Calculations on Ir9Si5 in P-3m1 with r2SCAN yield a phonon-limited resistivity at 300 K along the most conductive direction (r2SCAN) of 12.89 μΩ·cm, a r2SCAN electrical resistivity anisotropy ratio (max/min) of 1.38, a r2SCAN electron-phonon resistivity at 77 K in the Ziman approximation of 2.44 μΩ·cm, a temperature coefficient of the phonon-limited resistivity at 300 K in r2SCAN of 0.362 % per K, an electron transport lifetime τtr at 300 K (Drude model, r2SCAN) of 8.3 fs and a r2SCAN plasma frequency of 6.44 eV.

Calculations on TaNb2O3 in P4/mmm with r2SCAN yield a phonon-limited resistivity at 300 K along the most conductive direction (r2SCAN) of 18.93 μΩ·cm, a r2SCAN electrical resistivity anisotropy ratio (max/min) of 1.08, a r2SCAN electron-phonon resistivity at 77 K in the Ziman approximation of 2.44 μΩ·cm, a temperature coefficient of the phonon-limited resistivity at 300 K in r2SCAN of 0.387 % per K, an electron transport lifetime τtr at 300 K (Drude model, r2SCAN) of 8.7 fs and a r2SCAN plasma frequency of 5.32 eV.

Calculations on LiCa2Al in Fm-3m with r2SCAN yield a phonon-limited resistivity at 300 K along the most conductive direction (r2SCAN) of 55.59 μΩ·cm, a r2SCAN electrical resistivity anisotropy ratio (max/min) of 1.00, a r2SCAN electron-phonon resistivity at 77 K in the Ziman approximation of 8.44 μΩ·cm, a temperature coefficient of the phonon-limited resistivity at 300 K in r2SCAN of 0.364 % per K, an electron transport lifetime τtr at 300 K (Drude model, r2SCAN) of 11.8 fs and a r2SCAN plasma frequency of 2.73 eV.

With r2SCAN, we obtain for LuHfZnGa3Al10 in P4mm a phonon-limited resistivity at 300 K along the most conductive direction (r2SCAN) of 10.03 μΩ·cm, a r2SCAN electrical resistivity anisotropy ratio (max/min) of 2.55, a r2SCAN electron-phonon resistivity at 77 K in the Ziman approximation of 1.53 μΩ·cm, a temperature coefficient of the phonon-limited resistivity at 300 K in r2SCAN of 0.384 % per K, an electron transport lifetime τtr at 300 K (Drude model, r2SCAN) of 11.8 fs and a r2SCAN plasma frequency of 5.75 eV.

With r2SCAN, we obtain for hexagonal Laves phase WBe2 a phonon-limited resistivity at 300 K along the most conductive direction (r2SCAN) of 25.25 μΩ·cm, a r2SCAN electrical resistivity anisotropy ratio (max/min) of 1.62, a r2SCAN electron-phonon resistivity at 77 K in the Ziman approximation of 2.91 μΩ·cm, a temperature coefficient of the phonon-limited resistivity at 300 K in r2SCAN of 0.465 % per K, an electron transport lifetime τtr at 300 K (Drude model, r2SCAN) of 11.8 fs and a r2SCAN plasma frequency of 3.50 eV.

Calculations on Sc3Hf4N8 in C2/m with r2SCAN yield a phonon-limited resistivity at 300 K along the most conductive direction (r2SCAN) of 21.00 μΩ·cm.

With r2SCAN, we obtain for CrB-type vanadium monoboride a phonon-limited resistivity at 300 K along the most conductive direction (r2SCAN) of 8.84 μΩ·cm, a r2SCAN electrical resistivity anisotropy ratio (max/min) of 1.52, a r2SCAN electron-phonon resistivity at 77 K in the Ziman approximation of 0.36 μΩ·cm, a phonon-limited (1/ρ)(dρ/dT) at T = 300 K of 0.494 % per K, an electron transport lifetime τtr at 300 K (Drude model, r2SCAN) of 28.2 fs and a r2SCAN plasma frequency of 4.15 eV.

Calculations on Zr7B10S2 in P-3m1 with r2SCAN yield a phonon-limited resistivity at 300 K along the most conductive direction (r2SCAN) of 8.16 μΩ·cm, a r2SCAN electrical resistivity anisotropy ratio (max/min) of 2.71, a r2SCAN electron-phonon resistivity at 77 K in the Ziman approximation of 0.62 μΩ·cm, a temperature coefficient of the phonon-limited resistivity at 300 K in r2SCAN of 0.472 % per K, an electron transport lifetime τtr at 300 K (Drude model, r2SCAN) of 38.2 fs and a r2SCAN plasma frequency of 3.52 eV.